LAK on r²SCAN geometries predicts that a Zn atom (bonded to 5 O; 3.16 Å from the defect) at interstitial H (charge -1; as H on metal; nearest metals Zn at 1.7 Å, Ga at 1.8 Å, Zn at 2.7 Å, Ga at 2.9 Å and Zn at 3.0 Å) in amorphous InGaZnO4 (a-InGaZnO4) (remark: such values missed their lab check; a learned potential made the glass; usually not the lowest form at this charge) has a ⁶⁷Zn C_Q of 27.7 MHz.